Q: What does HSE give for BaCoTeO<sub>6</sub>(001) surface (C2) (terminated by a half-occupied layer of Ba, with 3 O beneath, from the bulk band edges)?
A: The ionization potential (IP) is 4.76 eV.

Task: estimate the r²SCAN result for a substitutional C impurity at the Ga site adjacent to a substitutional F impurity at the N site in wurtzite GaN (P6<sub>3</sub>mc).
Answer: complex binding energy (C<sub>Ga</sub><sup>+</sup> + F<sub>N</sub><sup>2+</sup> ⇌ (C<sub>Ga</sub>–F<sub>N</sub>)<sup>3+</sup>, positive if bound) 1.08 eV and complex binding energy (C<sub>Ga</sub><sup>+</sup> + F<sub>N</sub><sup>+</sup> ⇌ (C<sub>Ga</sub>–F<sub>N</sub>)<sup>2+</sup>, positive if bound) 1.84 eV

Task: estimate the r²SCAN+rVV10 with HSE06 band edges result for a substitutional Nb impurity at the Th site in K<sub>2</sub>ThSeS<sub>2</sub> (C2/m).
Answer: zero-phonon line (ZPL) for hole capture at q = 0 1.94 eV, structural relaxation energy after a defect of charge 0 captures a hole 0.43 eV, mean phonon energy of the q → q + 1 hole-capture transition with q = 0 32 meV, lower bound on the Huang–Rhys factor S for hole capture in charge state 0 13.3, classical barrier for nonradiative hole capture in charge state 0 1.32 eV and photoluminescence peak energy for radiative recombination of a valence-band hole with the defect in charge state 0 1.51 eV

Q: What does r²SCAN+rVV10 on a learned potential's paths give for S vacancy migration in 2H-NbS<sub>2</sub> (ion charge: -2, path: the easiest)?
A: The diffusion barrier is 0.94 eV.